Computed values

Calculations on As at the Se position (AsSe) in ZnBeSe2 (zinc beryllium selenide) (#33) with r2SCAN, against HSE06's band edges yield an acceptor level above the VBM of 0.88 eV, a deepest defect transition level, from the nearer of the VBM and CBM of 0.88 eV, an acceptor-related emission peak energy of 2.39 eV and a classical capture barrier of 3.83 eV.
With r²SCAN, we obtain for the (11-20) surface plane of Zn3Ge5Re4O6N10 (#160) an E_surf of 1.98 J m-2.
With r2SCAN+U, we obtain for Y2NiCrO6 (yttrium nickel chromium oxide) (#14) a max. atomic moment of 1.67 Bohr magnetons, a magnetic polarization J of 0.00 T and a lowest energy among non-FM spin configurations, referenced to FM of -7 meV per magnetic atom.
Calculations on Bi23MoSbAs7Te24 (Cm) with r2SCAN+rVV10 yield a calculated band gap of 0.09 eV.
With r2SCAN+rVV10, we obtain for RbAg2Te2 (P21/m) a V/N of 28.5 Å^3/atom.
Calculations on ScOF (#84) with r2SCAN+rVV10 yield a magnetic moment of 0.00 Bohr magnetons per atom.
Calculations on Fe6SnGe (iron tin germanide) (#187) with r²SCAN yield a V/N of 13.3 Å^3/atom.
With r2SCAN+rVV10, we obtain for the (131) surface plane of HoErB8 (holmium erbium boride) (#65) an E_surf of 2.39 J m-2.